Computed values

Crystal	Case	Functional	Workfunction [eV]
TaMoS2Se2	neutral Ta monovacancy (V(Ta)) in a sheet, 36-atom host supercell	DFT-PBE	5.60